First-principles data

crystal  space group  case  theory  remark  formation energy [eV/atom]
bismuth scandate (BiScO$_{3}$)  Pcca  -  HSE06 hybrid DFT  -  -2.39
In$_{4}$Pd$_{5}$Ni  C2/m  -  HSE06 hybrid DFT  -  -0.43
SnZn$_{2}$Nb  P4/mmm  -  MS-B86bl  -  -0.05
Zn$_{2}$Hg$_{2}$CdTe$_{5}$  R3m  -  r2SCAN+D3(BJ)  -  -0.36
Sn3Pb3C4Ge2  Pmm2  -  PET-OMAD-S (machine-learned potential)  -  0.94
BiCuSr  P$\bar{6}$m2  -  rSCAN  doubtful: it includes the strain energy of another functional's geometry  -0.60
Ni$_{2}$PdLu$_{3}$  P4/mmm  -  DFT-LDA  doubtful: it includes the strain energy of another functional's geometry  -0.59
Cd$_{5}$TiSc$_{4}$  P4/mmm  -  GGA-PBEsol  -  -0.24
Ga2TeSe4  C2/m  -  r2SCAN+D3(BJ)  -  -0.50
Ga$_{5}$AgCu$_{3}$  I$\bar{4}$m2  -  vdW-DF2  doubtful: it includes the strain energy of another functional's geometry  0.11
KAu2PO4  I-42m  -  MACE-MPA-0 (machine-learned potential)  -  -1.29
PbSn$_{4}$Te$_{5}$  I4/mmm  -  r2SCAN meta-GGA  -  -0.31
NiIrSi  P4/nmm  -  GGA-PBEsol  -  -0.53
Au2In  Pnma  -  optPBE-vdW  doubtful: it includes the strain energy of another functional's geometry  -0.13
LiGeBiSe3  P3m1  -  GAM  -  -0.40
Mo2CrRuN4  P-3m1  P-3m1 order with 9% unlike pairs  GGA-PBEsol  -  -0.27